| formula | symmetry | functional | remark | magnetic moment [μ_B/atom] |
|---|---|---|---|---|
| Cu9O8 | Cmmm | r²SCAN | the magnetic order is undecided | 0.06 |
| AcSn2Br7 | Pmn21, No. 31 | r²SCAN+rVV10 | - | 0.00 |